{"formula": "C15H10BrNO2", "sg": "Cc, No. 9", "xc": "r2SCAN+rVV10", "electron density of states mass [m_e]": 8.7, "effective density of conduction states at 300 K [per cm³]": 6.5e+20, "distance to the next conduction band [eV]": 0.00, "hole mass [m_e]": 11, "hole density of states mass [m_e]": 7.9, "effective density of valence states at 300 K [per cm³]": 5.5e+20}
{"formula": "Ba2MgZn4In3", "sg": "P-4m2, No. 115", "xc": "r2SCAN meta-GGA", "wavelength (dip in reflectance) [nm]": 480, "reflectance (dip in reflectance) [%]": 53}
{"formula": "Pd3Au", "sg": "I4/mmm", "xc": "r2SCAN meta-GGA", "plasma frequency [eV]": 4.78, "rms Fermi velocity [×10⁵ m/s]": 3.49, "resistivity times mean free path [×10⁻¹⁶ Ω m²]": 10.0, "lowest plasma frequency [eV]": 4.37, "highest plasma frequency [eV]": 4.97, "resistivity times mean free path along best axis [×10⁻¹⁶ Ω m²]": 9.55}
{"formula": "Nb3SI6Br", "sg": "P3m1, No. 156", "xc": "r2SCAN+rVV10", "volume [Å³ per atom]": 30}
{"formula": "C21H13NOS2", "sg": "P-1, No. 2", "xc": "r2SCAN+rVV10 shifted to the HSE06 gap", "calculated onset above band gap [eV]": 0.33, "onset of direct absorption at 10 per μm [eV]": 2.42, "direct absorption at 589 nm [per μm]": 0.13, "efficiency of an ideal solar cell 0.5 μm thick by direct absorption [%]": 14.6}
{"formula": "C10H10Cl2N2O", "sg": "P-1, No. 2", "xc": "r2SCAN+rVV10", "hole mass (at 8° from [110]) [m_e]": 1.6, "hole mass (along [1−10]) [m_e]": 6.9}
{"formula": "Mg4Ag2In3", "sg": "P-1, No. 2", "xc": "r2SCAN meta-GGA", "elastic constant (C24) [GPa]": -3.2, "elastic constant (C25) [GPa]": 0.4, "elastic constant (C26) [GPa]": -0.6, "elastic constant (C34) [GPa]": 4.4, "elastic constant (C35) [GPa]": -0.3, "elastic constant (C36) [GPa]": 0.3}
{"formula": "NiPd4Al", "sg": "Cmmm, No. 65", "xc": "r2SCAN meta-GGA", "magnetic moment [μB per atom]": 0.0}
{"formula": "Ca8Ga2Ge", "sg": "C2/m, No. 12", "xc": "r2SCAN meta-GGA", "remark": "metallic, and in good metals electrons carry most of the heat", "bulk over shear modulus": 1.55, "longitudinal sound speed [km/s]": 4.41, "transverse sound speed [km/s]": 2.60, "mean sound speed [km/s]": 2.88, "Debye temperature [K]": 275, "minimum lattice thermal conductivity [W/(m K)]": 0.55}
{"formula": "KTlUI6", "sg": "P-31c, No. 163", "xc": "r2SCAN+U", "magnetic moment [μB per atom]": 0.2}
{"formula": "C14H10N2O9Zn", "sg": "C2/c, No. 15", "xc": "r2SCAN+rVV10", "energy above hull [meV/atom]": 180, "cohesive energy [eV/atom]": 5.25, "density [g/cm³]": 1.95}
{"formula": "Pa5S6", "sg": "C2/m, No. 12", "xc": "r2SCAN meta-GGA", "formation energy [eV per atom]": -1.8}
{"formula": "La4AgSnO", "sg": "Cmcm", "xc": "r2SCAN meta-GGA", "quadrupole coupling size (O) [MHz]": 2.43, "highest NQR line (O) [MHz]": 0.730}
{"formula": "YPt2In3", "sg": "P6/mmm, No. 191", "xc": "r2SCAN meta-GGA", "interband ε2 (0.5 eV)": 53, "interband ε2 (0.75 eV)": 29, "interband ε2 (1 eV)": 17, "interband ε2 (1.25 eV)": 11, "interband ε2 (1.5 eV)": 12, "interband ε2 (2 eV)": 11}
{"formula": "NaMo2(PO4)3", "sg": "C2, No. 5", "xc": "r2SCAN+U", "electrons per atom (filled shells, Mo 4d)": 3.7, "band centre from the valence band top (filled shells, Mo 4d) [eV]": -3.90, "electrons per atom (filled shells, P 3p)": 1.0, "band centre from the valence band top (filled shells, P 3p) [eV]": -6.33, "electrons per atom (filled shells, O 2p)": 5.0, "band centre from the valence band top (filled shells, O 2p) [eV]": -4.09}
{"formula": "Sr3CaGe2", "sg": "Ibam, No. 72", "xc": "r2SCAN meta-GGA", "mean Bader charge (Sr) [e]": 1.28, "mean Bader charge (Ca) [e]": 1.27, "mean Bader charge (Ge) [e]": -2.56}